Simulation summary

## AlN (space group P6₃mc), ordered alloy formed by replacing 1 out of every 6 Al atoms with Sc, wurtzite, charge-neutral Al₅ScN₆ supercell, space group P31m, (101̄0)[1̄21̄0] shear, other stress components relaxed
r2SCAN results
τ_true at shear strain γ = 21%: 14.7 GPa
τ_true at shear strain γ = 22.3%: 14.8 GPa
τ_true at shear strain γ = 24.5%: 14.6 GPa
τ_true at shear strain γ = 28%: 13.3 GPa

## Rh(CH₂CHCH₂)(CO)* on Rh(211)
RPBE//rev-vdW-DF2 results
remark: the same calculation in rev-vdW-DF2 missed its lab check
formation energy relative to Rh(s), CH₄(g), H₂O(g) and H₂(g): 3.97 eV

## gaseous tris(dimethylamido)(isopropyl)tin (Sn(iPr)(NMe2)3), N atom (bonded to 2 C and Sn; one of 3 alike), one molecule in free space
RPBE ΔSCF on r2SCAN+rVV10 geometries results
nitrogen 1s ionisation energy referred to the vacuum level and calibrated against one measured line: 403.10 eV
N 1s binding energy shift relative to N bonded to 3 H in gas-phase NH₃: -2.42 eV

## NMe3 adsorbed on α-cristobalite SiO2(101) with 2.4 OSiMe3 and 2.4 OH per nm², molecularly adsorbed at 0.61 per nm²
HSE06-D3//r2SCAN+rVV10 results
remark: not checked against measurements; distant slab atoms move, so it may depend on the cell's size; one of several forms of this termination
binding energy to the surface (negative if bound): -0.61 eV

## an O vacancy near the interface of amorphous Al2O3 on amorphous InGa3Zn2O8, 5.2 Å into the amorphous Al2O3 from interface 1, at a site bonded to 4 Al
HSE06 results
remark: one site in one model; one charge is only metastable; this method missed its lab check; includes rebonding
optical (vertical) transition level ε_opt(0→+1) with respect to the valence band maximum of amorphous InGa₃Zn₂O₈: 1.95 eV
E_relax after vertical transition (0 → +1): 1.68 eV
mass-weighted displacement ΔQ between charge states +1 and 0: 7.2 amu^½ Å

## free-standing β-Ga₂O₃ (010) slab (C2/m phase) with 10 cation layers, Miller indices refer to a 12.2 × 3.0 × 5.8 Å cell, 3 O per 69 Å² cell on each surface replaced by 2 F each
LDA on r2SCAN+rVV10 geometries results
remark: not checked against measurements
surface energy per unit area (mean of both faces, relative to the crystal and free HF and H2O at 0 K): 0.25 J/m2
energy relative to the bulk β (C2/m) phase and free HF and H2O at 0 K: 54.1 meV per cation
ΔE per O → 2 F exchange vs. the bare slab (HF in, H₂O out, negative if favorable): -1.967 eV
absolute difference in E_vac between the top and bottom surfaces: 0.00 eV

## wurtzite GaN (space group P6₃mc), oxygen at an interstitial site (Oᵢ), Q = -1, S = 1/2, point group ~Cs
PBEsol on HSE06 geometries results
remark: this charge is never the stable one
total net spin on gallium atoms: 0.02 electrons
total net spin on nitrogen atoms: 0.70 electrons
total net spin on oxygen atoms: 0.28 electrons

## gas-phase reaction Sb(NEtMe)3 → Sb(NEtMe)2 + NEtMe
a collision-limit estimate on ωB97M-V//PBE0-D3(BJ) results
remark: not checked against measurements
upper-limit estimate of log10(k∞ / s⁻¹) at T = 200 °C: -4.2
upper-limit estimate of log10(k∞ / s⁻¹) at T = 300 °C: 0.2
upper-limit estimate of log10(k∞ / s⁻¹) at T = 400 °C: 3.3